DFT results

Task: estimate the DFT-HSE06 result for Al3VO6 in R3.
Answer: formation energy from the elements -3.03 eV atom⁻¹

Task: estimate the optB86b-vdW result for PbSn32S7F48 in R3.
Answer: formation energy from the elements -1.96 eV atom⁻¹

Q: What does DFT-r2SCAN give for Ca4P2S in Cmmm?
A: The formation energy from the elements is -1.47 eV atom⁻¹.

Task: estimate the DFT-r2SCAN result for tetragonal TlF in P4/nmm.
Answer: formation energy from the elements -1.88 eV atom⁻¹
Experimentally, TlF (Pbcm) has a formation enthalpy of -324.7 kJ/mol (298 K).

Task: estimate the r2SCAN+rVV10 result for CdZn3O4 in P21.
Answer: formation energy from the elements -1.54 eV atom⁻¹

Task: estimate the DFT-r2SCAN result for Ba2Bi2O5 in P2_1/c.
Answer: formation energy from the elements -2.09 eV atom⁻¹

Q: What does r2SCAN+D4 give for Ge3TeSe2 in P3m1?
A: The formation energy from the elements is -0.13 eV atom⁻¹.

Task: estimate the DFT-r2SCAN result for HfCo2Zn in Fm-3m.
Answer: formation energy from the elements -0.25 eV atom⁻¹